Computed values

formula, symmetry, case, method, remark, result
Ti₅Al₃N₃, P3m1, compare: mixture, RPBE, -, GGA-RPBE atomic volume 13.20 Å³ per atom; energy of formation E_f at the RPBE level -1.032 eV/atom
YOF, P21/c, -, r²SCAN, -, magnetic moment 0.00 Bohr magnetons per atom
(110) Ca₇Ta₁₆TeO₄₈ surface, I4/mmm, -, r²SCAN, may be polar, surface energy 1.30 J m⁻²
RbLaRu4As4, P4/mmm, -, r²SCAN, -, computed band gap 0.00 eV
Sn3As2Te2S4, R-3m, -, G₀W₀@r2SCAN (with r2SCAN's spin-orbit coupling added), -, computed minimum direct band gap (G0W0+SOC) 0.21 eV; computed G0W0+SOC direct–fundamental gap difference 0.04 eV
Fe₄Sn₂B, I4/mcm, -, r²SCAN, -, magnetic moment 1.45 Bohr magnetons per atom
Fe₃CrO₆, I4̄m2, -, r2SCAN+U, -, computed direct band gap 1.67 eV
ScNi4Si, Cmmm, "(221) surface, no spin", r²SCAN, -, surface energy 2.18 J m⁻²
CsHf2V3O12, P213, -, HSE, -, computed band gap 4.68 eV
Cs2MgGeCl6, Amm2, -, r²SCAN, -, enthalpy of formation -1.88 eV/atom
ScHf₆TaGe₁₆, P1, -, r²SCAN, -, magnetic moment 0.00 Bohr magnetons per atom
Ni₂GaSi₃, Pn3̄m, H interstitial, r²SCAN, -, binding energy for single-H insertion -1.28 eV; effective volume of one added hydrogen atom 3.6 Å3; M_tot(host cell + one H atom) − M_tot(host cell) 0.00 Bohr magnetons
In₂P₃N₇, P4̄2₁m, -, DD-RSH-CAM with spin-orbit coupling, -, computed difference between the lowest direct and fundamental band gaps (E_dir − Eg) in DD-RSH-CAM 0.53 eV
Li₃Sc₅Co₄, P4/mmm, -, r²SCAN, -, V/N 17.8 Å³ per atom
MgInGaF₆, Pnma, -, r²SCAN, -, V/N 14.9 Å³ per atom
Ba15CdPt8O24, Pm, (001) surface, r²SCAN, -, surface energy 0.50 J m⁻²